Simulation summary

We ran CAM-B3LYP on monoclinic Na₂ScBiSe₂S₂ in P2/m and found that its calculated smallest direct gap is 5.195 eV.